Relaxed structures from a DFT study of these cases:
- cleavage on the (11-20) plane of GeTe (R3m); polar rhombohedral structure
- the (11-20) surface of GeTe (R3m); polar rhombohedral structure

They can include metastable forms, forms that only their symmetry keeps from distorting, and reference structures, such as a clean host or a free molecule. Many lattices were held, and may come from another functional. Learned potentials proposed many of the starting structures, and made any amorphous part.

A slab (16 Ge and 16 Te atoms), relaxed in r2SCAN with the first 8 atoms held:
32
Lattice="3.9833 -6.0658 0 4.8302 6.0658 0 0 0 27.2" pbc="T T F"
Ge 2.264 -1.407 12.535
Ge 6.671 -1.407 12.535
Te 2.143 1.407 12.535
Te 6.55 1.407 12.535
Ge 4.256 -4.44 14.629
Te 4.135 -1.626 14.629
Ge 4.679 1.626 14.629
Te 4.558 4.44 14.629
Te 4.01 -1.694 6.253
Te 4.434 4.372 6.253
Ge 3.905 -4.338 6.492
Ge 4.329 1.728 6.492
Ge 2.015 -1.465 8.132
Ge 6.422 -1.465 8.132
Te 2.056 1.395 8.281
Te 6.463 1.395 8.281
Te 4.06 -1.659 10.436
Te 4.483 4.407 10.436
Ge 4.18 -4.366 10.558
Ge 4.604 1.7 10.558
Ge 2.189 -1.333 16.606
Ge 6.596 -1.333 16.606
Te 2.068 1.374 16.728
Te 6.475 1.374 16.728
Te 4.048 -1.638 18.883
Te 4.471 4.428 18.883
Ge 4.006 -4.498 19.032
Ge 4.43 1.568 19.032
Ge 1.913 -1.305 20.672
Ge 6.32 -1.305 20.672
Te 2.019 1.339 20.911
Te 6.426 1.339 20.911

A slab (16 Ge and 16 Te atoms), relaxed in r2SCAN with the first 8 atoms held:
32
Lattice="3.9833 -6.0658 0 4.8302 6.0658 0 0 0 27.2" pbc="T T F"
Ge 2.264 -1.407 12.535
Ge 6.671 -1.407 12.535
Te 2.143 1.407 12.535
Te 6.55 1.407 12.535
Ge 4.256 -4.44 14.63
Te 4.135 -1.626 14.63
Ge 4.679 1.626 14.63
Te 4.558 4.44 14.63
Ge 4.952 -4.31 5.99
Te 4.392 3.811 6.181
Te 4.444 -1.641 6.282
Te 7.126 1.252 6.294
Ge 6.719 -0.974 7.842
Ge 5.873 2.783 8.063
Ge 2.728 -1.417 8.317
Te 2.178 1.215 8.427
Ge 4.758 1.832 10.292
Ge 4.225 -4.532 10.542
Te 4.256 -1.672 10.502
Te 4.541 4.513 10.529
Ge 2.233 -1.499 16.623
Te 6.533 1.48 16.635
Te 2.264 1.361 16.662
Ge 6.75 -1.201 16.872
Te 4.17 -1.818 18.738
Ge 4.72 -4.45 18.848
Ge 7.864 -0.25 19.101
Ge 4.727 2.058 19.322
Te 2.453 1.392 20.883
Te 5.135 4.285 20.871
Te 6.384 0.778 20.983
Ge 2.961 -1.277 21.175
